Task: estimate the HSE06-D3(BJ)//r2SCAN+rVV10 result for the reaction Sn(CH3CN)* + 4 F* → Sn vacancy + SnF4(CH3CN)(g) at a top Sn atom (originally bonded to 6 F) on SnF4 (001) (1.65 nm² supercell) (remark: not checked against measurements).
Answer: energy required for desorption of the etch product 4.07 eV

Q: What does DD-PBE0 on HSE06 geometries give for the (Y_Al + Mg_Al) complex in sapphire (aluminum oxide) (charge +1, spin 1, about C1 symmetry, nucleus: O with 3 Al at 1.89 to 1.95 Å, 1 O at 2.16 Å and 1 Mg at 2.41 Å, 2.76 Å from the atom with the most spin)?
A: The ¹⁷O isotropic hyperfine coupling constant is -33.1 MHz, the anisotropic ¹⁷O hyperfine coupling constant b (A∥ = a + 2b) is -51.4 MHz, the quadrupolar coupling constant χ of oxygen-17 is -10.2 MHz and the Voronoi atomic spin population ρ is 0.639 electrons.

Q: What does r2SCAN+rVV10//rev-vdW-DF2 give for RuO(OH) on the Al/Ru-terminated (110) surface of RuAl (remark: the same calculation in rev-vdW-DF2 missed its lab check; the slab's lower magnetic state isn't used)?
A: The formation energy referenced to solid Ru and gas-phase H2O and H2 is 0.24 eV.

Q: What does HSE06//r2SCAN+rVV10 give for the removal of one surface atom as Ge(g) on S/Ge(100), coverage 3.1 S nm⁻², adsorbed on the clean p(2×2) buckled-dimer reconstruction (1.28 nm² supercell) (remark: not checked against measurements; a rebuilt layer, which a real surface needn't reach; an upper bound)?
A: The lowest-energy removal cost among the sites examined, any ligands taken off the surface is 4.68 eV.

Task: estimate the LDA on r2SCAN+rVV10 geometries result for an unsupported 6-cation-layer (001) slab cleaved from ferroelectric o-Hf0.5Zr0.5O2 (Pca21) (polar axis ∥ c, Hf–Zr alternating planes, 1×2 cell, 2(OH⁻ on +P face + H⁺ on −P face), 2 Dy on Hf and 1 V_O per 53 Å² cell, dopants away from both surfaces in the middle layers) (remark: not checked against measurements; includes the doped film's leaving its phase; includes a move of the O vacancy to the surface; sensitive to the arrangement of H; its sign can depend on which middle layer the dopants took).
Answer: vacuum-level step change ΔΔE_vac (doped minus undoped, positive minus negative side of the polarisation) -2.73 eV

Task: estimate the ωB97M-V/SMD//B3LYP-D4 with 12 explicit outer waters and a learned potential's vibrations result for the aqueous conversion of [Ca(C4H4O6)(OH)(H2O)5]⁻ (pentagonal bipyramidal, singlet, ligand bound by 1 carboxyl O, protonated at alcohol O ×2) to [Ca(C4H4O6)(OH)(H2O)4]⁻ (capped trigonal prismatic, singlet, ligand bound by 2 carboxyl O, protonated at alcohol O ×2) (balanced by liquid water; ligand, in any protonation state: L-tartrate) (remark: not checked against measurements; unsure by about 10 kJ/mol).
Answer: standard Gibbs energy change (ΔG°, 25 °C) 23.0 kJ mol⁻¹

Q: What does optB88-vdW//rev-vdW-DF2 give for cyclo[CH2CH2CH2CH2CH2]* on Si/Ti-terminated C54-type TiSi2 (131) (cell axes a < b < c) (remark: the same calculation in rev-vdW-DF2 missed its lab check)?
A: The surface binding energy of the adsorbate, E_b (negative if bound) is -0.83 eV and the formation energy ΔE_f with respect to gaseous CH4 and H2 is 2.65 eV.

Task: estimate the r2SCAN+rVV10 result for a Cl atom (bonded to Hf, and to Hf of the surface) of intact adsorbed HfCl4 on hydroxylated monoclinic HfO2(001) surface (7.6 bridging OH/nm²) (surface coverage 0.95 nm⁻²) (remark: partly dissociated, with a bond stretched by over 18%).
Answer: d_Cl-Hf 2.73 Å, Cl(adsorbate)-Hf(surface) bond distance 2.62 Å and height along the surface normal, measured from the adsorbate-free slab's topmost heavy atom 1.4 Å

Task: estimate the HSE06 result for the (N_O + N_O) complex in sinoite (disilicon dinitride oxide) (lowest-energy configuration for each charge state) (remark: not checked against measurements).
Answer: Ω_rel at q = 0 8.4 Å³, formation energy sensitivity to equibiaxial tensile strain in the (001) plane for the defect with charge 0, ∂E_form/∂ε -147 meV/% and formation energy change per unit tensile strain under [100] uniaxial stress, defect charge 0 -12 meV/%

Task: estimate the r2SCAN result for an O atom (bonded to 3 Ga; 3.91 Å from the defect) at an O vacancy with one H 2.3 Å away (charge -1; as H on metal; the missing O was bonded to 1 In and 3 Ga; the metals nearest to the vacant site are Ga at 1.6 Å, Ga at 1.7 Å, Ga at 2.3 Å, In at 2.7 Å and Ga at 3.3 Å) in amorphous In-Ga-O with In:Ga = 1:2 (remark: such values missed their lab check; a learned potential made the glass; metals trap two of the electrons, and in HSE06 such forms are almost never as stable as charge +1).
Answer: ¹⁷O NMR quadrupolar coupling parameter C_Q 5.59 MHz and quadrupolar asymmetry 0.53

Task: estimate the RPBE//r2SCAN+rVV10 result for the reaction O-H* + In(NMe2)3 → O-In(NMe2)2* + HNMe2 (first ligand exchange) on OH-terminated amorphous InGaZnO4 (6.9 OH nm⁻²) (cell area 1.16 nm²) (remark: r2SCAN+rVV10 missed its lab check on barriers; a barrierless path may exist; a higher saddle may lie on the way; a lower path may exist; one patch of a glass that a learned potential made; the path ends above the lowest product, and the step's own rise may be far lower).
Answer: overall ΔE‡ including the desorption step (greatest rise from any state to any that follows it) 0.48 eV

Q: What does r2SCAN+rVV10 on rescaled r2SCAN geometries give for one Br atom captured by the Al monovacancy in RhAl (rhodium aluminide) (space group Pm-3m, No. 221) (bromine with 8 Rh and 6 Al in its coordination shell) (remark: not checked against measurements; the small cell strains the interstitial, raising its energy)?
A: The E_b of interstitial Br to the vacancy (no ZPE, E_b > 0 for attraction) is 5.95 eV and the zero-point-corrected vacancy binding energy E_bind of interstitial Br (ZPE from r2SCAN, positive when binding is favorable) is 5.97 eV.